Computed values

A Si atom (bonded to 1 O at 1.66 Å, 1 Ge at 2.32 Å and 2 Si at 2.32 to 2.61 Å; 1.4 Å from the defect's centre; 0.9 Å into the Si0.5Ge0.5 from the interface) at an O vacancy (charge 0; 0.4 Å into the Si0.5Ge0.5 from the interface) in a stack of SiO2 on the (001) surface of Si0.5Ge0.5 constrained in plane to the silicon lattice was studied in HSE06 ΔSCF (remark: atoms' shifts narrowly missed their lab check; one small model of the interface; the alloy is an ordered stand-in; the frozen core made Si's shifts 12% too large in test molecules), where its core-level Si 2p binding-energy shift (relative to the same atom without the defect) equals -0.56 eV.